Computed values

At the r2SCAN level, the (001) surface of Au2TaSbO6 in C2/m shows a γ<sub>surf</sub> of 0.83 J m-2.
According to r2SCAN+U+rVV10, WFeO<sub>4</sub>Cl (102) in P4/nmm has a γ<sub>surf</sub> of 0.42 J m-2.
According to r2SCAN+rVV10, Bi<sub>2</sub>CaSiO<sub>6</sub> in P2<sub>1</sub>/c has a crystallographic density D<sub>x</sub> of 6.81 g/cm³, an energy relative to the most stable decomposition products of 9 meV/atom and a cohesive energy of 5.26 eV atom⁻¹.
At the r2SCAN level, Mn<sub>3</sub>Ti<sub>3</sub>GeSi<sub>2</sub> in Pnma shows a modulus of rigidity (G) of 93 GPa and a modulus of elasticity in tension of 223 GPa.
At the r2SCAN+rVV10 level, LaSnSbO6 in P312 shows a crystallographic density D<sub>x</sub> of 6.19 g/cm³ and a cohesive energy of 5.48 eV atom⁻¹.
At the r2SCAN level, CrAgAl<sub>2</sub> intermetallic in Pm shows an average volume per atom of 15.7 Å³/atom.
According to r2SCAN, ReMnGe<sub>2</sub> (rhenium manganese germanide) in P2<sub>1</sub>/m has a formation energy per atom of -0.01 eV atom⁻¹.
According to r2SCAN, WReC<sub>2</sub> (tungsten rhenium carbide) in P6<sub>3</sub>/mmc has an average volume per atom of 10.2 Å³/atom.
According to r2SCAN+rVV10, BaB<sub>2</sub>O<sub>4</sub> in R-3c has a net spin moment of 0.00 μB/atom.
At the r2SCAN+U level, distorted infinite-layer FeCaO<sub>2</sub> shows a crystallographic density D<sub>x</sub> of 4.15 g/cm³ and an energy relative to the most stable decomposition products of 35 meV/atom.
At the PBEsol+DMFT at 600 K with a fixed double counting, paramagnetic level, YCo<sub>2</sub>Cu<sub>3</sub> intermetallic in P6/mmm (double counting: fixed, bands: pbesol, kelvin: 600) shows a gap in the paramagnetic DMFT spectral function of 0.0 eV, a mass renormalisation factor within DMFT of 2.00, a DMFT electronic specific heat coefficient per formula unit of 68.9 mJ/(mol K²), a maximum single-axis long-lived local moment of the paramagnetic phase from DMFT of 0.65 μ_B and a largest equal-time local moment ⟨m_z²⟩^(1/2) from dynamical mean-field theory (DMFT) of 1.50 μ_B.
According to r2SCAN linear response, Monte Carlo, LaCu<sub>2</sub>O<sub>3</sub> (lanthanum copper oxide) in Cmmm has a T_N (linear response) of 42 K.
At the r2SCAN+rVV10 level, Sc<sub>2</sub>Te<sub>2</sub>Se in Cmc2<sub>1</sub> shows a net spin moment of 0.00 μB/atom.
According to r2SCAN, AgAl3O5 in P-6m2 has a formation energy per atom of -2.69 eV atom⁻¹.
At the r2SCAN+rVV10 level, MgNi<sub>5</sub>As<sub>4</sub> (magnesium nickel arsenide) in P2<sub>1</sub>/m shows an average volume per atom of 14.1 Å³/atom.
According to r2SCAN, Zr<sub>3</sub>N (zirconium nitride) in Im-3 has a formation energy per atom of -0.81 eV atom⁻¹.
According to r2SCAN, In<sub>3</sub>GaAl<sub>4</sub>As<sub>8</sub> (indium gallium aluminum arsenide) in P-42m has a crystallographic density D<sub>x</sub> of 4.69 g/cm³, an energy relative to the most stable decomposition products of 14 meV/atom and a cohesive energy of 3.46 eV atom⁻¹.
At the r2SCAN level, Ca<sub>2</sub>SbF<sub>2</sub> in I4/mmm (no spin) shows a formation energy per atom of -2.98 eV atom⁻¹.
At the r2SCAN level, Ag4AlVO6 in Pmn21 shows a formation energy per atom of -1.42 eV atom⁻¹.
At the r2SCAN level, Li6TiSi in P4/nmm shows an average volume per atom of 19.1 Å³/atom.
At the r2SCAN+U+rVV10 level, CoBiGeO<sub>5</sub> in Pbam shows an average volume per atom of 12.6 Å³/atom.
At the r2SCANh level, Na<sub>2</sub>Pa<sub>2</sub>Ta<sub>2</sub>O<sub>11</sub> (sodium protactinium tantalum oxide) in C2/c shows a formation energy per atom of -3.26 eV atom⁻¹.
According to BEEF-vdW against the same mixture relaxed again, Sc<sub>3</sub>ZrN (scandium zirconium nitride) in P6<sub>3</sub>/mmc (compare: mixture) has a ΔE vs. competing-phase mixture (BEEF-vdW) of 13 meV/atom.
At the r2SCAN+U+rVV10 level, RuCrSbO<sub>7</sub> in P1 shows a formation energy per atom of -1.55 eV atom⁻¹.